{"compound": "orthorhombic Mg2CdZnSe2S2", "space_group": "Amm2", "method": "MACE-MPA-0 (machine-learned potential)", "cell volume per atom [Å³ per atom]": 25}
{"compound": "HfNbSi2C4", "space_group": "P3m1", "system": "-1.5% biaxial strain in the (0001) plane", "method": "r2SCAN", "εzz (z normal to the (0001) plane) [%]": 0.908}